Calculated properties

| Compound | Space group | Functional | V/N [Å3/atom] |
|---|---|---|---|
| LuO₈PSbY | I4̄m2 | PBEsol | 13 |